Calculated properties

gas-phase ion-pair formation e⁻ + Ru(Me-amd)2(CO) → Ru(Me-amd)(CO)⁺ + Me-amd⁻ + e⁻, Me-amd: N,N'-dimethylacetamidinato by ωB97M-V//ωB97X-D3(BJ) (remark: not checked against measurements) => thermochemical threshold at 0 K 8.30 eV
gas-phase DEA pathway of CH3CF2CH3 with CH3CF2⁻ as the ionic fragment and CH3 as the neutral fragment, parent molecule: 2,2-difluoropropane by CCSD(T)//ωB97X-D3(BJ) (remark: not checked against measurements) => thermochemical threshold at 0 K 3.35 eV
Mg2Cu (Fddd), relaxed using the r2SCAN functional, a the shortest axis and c the longest by HSE06 + Boltzmann transport with a constant relaxation time (remark: the same calculation in r2SCAN missed its lab check on Hall coefficients for a constant mean free path) => ordinary Hall effect (OHE) coefficient in a weak a-axis magnetic field at 295 K (negative for electrons) 0.053 ×10⁻¹⁰ m³/C, low-field ordinary Hall constant at 295 K for a field applied along the b direction (positive if hole-like) -0.489 ×10⁻¹⁰ m³/C, low-field ordinary Hall coefficient RH at 295 K for B ∥ c -2.31 ×10⁻¹⁰ m³/C, 295 K ordinary Hall coeff. (low field, avg. over directions, − for electrons, + for holes) -0.914 ×10⁻¹⁰ m³/C
clean (110)-oriented GaP surface, reaction Si (adatom) + Ga (top layer) → Si (top layer) + Ga (adatom) (an adatom's exchange into the top layer), slab model with a 1.25 nm² lateral cell by HSE06-D3(BJ)//r2SCAN+rVV10 (remark: not checked against measurements) => reaction energy, E(products) − E(reactants) -0.99 eV
an isolated pair of neutral Ag and Te atoms, lowest electronic state found, relative to the separate atoms by scalar-relativistic CCSD(T) (remark: not checked against measurements) => interaction potential at an internuclear distance of 0.9 Å 436.1 eV, interaction potential at an internuclear distance of 1 Å 280.2 eV, interaction potential at an internuclear distance of 1.1 Å 178.5 eV, interaction potential at an internuclear distance of 1.2 Å 113.5 eV, interaction potential at an internuclear distance of 1.3 Å 72.48 eV, interaction potential at an internuclear distance of 1.4 Å 46.05 eV
gas-phase reaction GaF3(PH3) → GaF3 + PH3 by CCSD(T)//PBE0-D3(BJ) => bond dissociation enthalpy at 298 K 83.7 kJ/mol
Rh(acac) adsorbed on Rh(111) precovered with 2.5 I per nm², 1.57 nm² cell, acac: acetylacetonate by r2SCAN+rVV10//rev-vdW-DF2 (remark: the same calculation in rev-vdW-DF2 missed its lab check on clean surfaces; the slab's lower magnetic state isn't used; the clean surface's cell may differ in width) => ΔΔE_ads vs. clean surface (positive = weaker binding) -0.25 eV
fragmentation of adsorbed SiI2OH into SiI2 and OH adspecies on Si-terminated t-MoSi2(112) by harmonic transition-state theory on r2SCAN+rVV10//rev-vdW-DF2 (remark: the same calculation in rev-vdW-DF2 missed its lab check on barriers; the saddle is mainly another motion than the bond's breaking) => log10(kf/s⁻¹) at 200 °C 10.5, log10(kf/s⁻¹) at 300 °C 10.8, log10(kf/s⁻¹) at 400 °C 11.1
NiAl (Pm-3m), N-O pair (both atoms off-center substitutionals on Ni sites), CsCl-type host, supercell of 108 lattice sites, solutes separated by 4.30 Å and their sites by 4.96 Å, no host atom neighbouring both, N surrounded by 4 Al and 1 Ni, O by 3 Al and 1 Ni by PBEsol on rescaled r2SCAN geometries (remark: not checked against measurements; may include binding to the vacancies beside the guests; the interaction reaches far, so further shells and periodic images may matter) => E_bind (> 0 attractive, < 0 repulsive) 0.113 eV
C6* (chain) → CCCC* + C2* on Al-terminated Al3Ti(110), chain-C6: a chain of bare carbon atoms by harmonic transition-state theory on RPBE//rev-vdW-DF2 => log10(kf/s⁻¹) at 200 °C 0.1, log10(kf/s⁻¹) at 300 °C 2.3, log10(kf/s⁻¹) at 400 °C 3.8, base-10 logarithm of the per-site reverse rate constant in s⁻¹ at 300 °C and unit coverages 6.4
Hf0.5Zr0.5O2 in the polar orthorhombic Pca2_1 structure with Y replacing 6.25% and Sc replacing 6.25% of the cations, charge-balanced by vacancies on 3.12% of the O sites, σ = 0, Hf14Zr14Y2Sc2O62 SQS (one configuration), monodomain, direction 1 = longest axis, direction 3 = +P defined from the fluorite structure by r2SCAN+rVV10 (remark: not checked against measurements; the polar phase is strongly distorted; functionals disagree widely) => piezoelectric coefficient e33 0.95 C m⁻²
an isolated pair of neutral V and Bi atoms, lowest electronic state found, the interaction energy over the bare nuclei's repulsion by scalar-relativistic r2SCAN (remark: not checked against measurements) => φ(r = 0.3 Å) 0.116, φ(r = 0.35 Å) 0.0900, φ(r = 0.4 Å) 0.0704, φ(r = 0.45 Å) 0.0561, φ(r = 0.5 Å) 0.0455, φ(r = 0.6 Å) 0.0302
(331)-oriented PtAl2 surface (Fm-3m), outer planes as cut: Al/Pt/Al/Al at depths of 0.0/0.3/0.7/1.4 Å by r2SCAN+rVV10//rev-vdW-DF2 (remark: not checked against measurements) => E_surf 1.68 J/m²
WO3 (P2_1/c), Ru-on-W substitution (RuW) by DD-RSH-CAM (remark: less sure for a partly filled d or f shell) => ε(+/0) − Ev 1.45 eV, Ec − ε(+/0) 2.44 eV, ε(0/-) − Ev 1.75 eV, Ec − ε(0/-) 2.14 eV, ε(-/2-) − Ev 2.52 eV, Ec − ε(-/2-) 1.37 eV
cation-deficient wurtzite Al0.67Sc0.33N with 2.08% of cation sites vacant to compensate Ti on 6.25% of cation sites, cell relaxed to zero stress, single Al28Sc16Ti3N48 SQS, all units switched together via the layered hexagonal phase by DFT-LDA (remark: the same calculation in r2SCAN+rVV10 missed its lab check; real films switch at far lower fields) => intrinsic coercive field from the maximum slope of the switching path, forward 3.5 MV/cm, backward-switching intrinsic Ec, from the steepest gradient of the energy–polarization path 2.5 MV/cm
ilmenite phase of CdZrO3, R-3 symmetry, under stress-free conditions by HSE06 on r2SCAN+rVV10 geometries (remark: not checked against measurements; the ilmenite-type cell's phonons weren't tested) => calculated bandgap 4.88 eV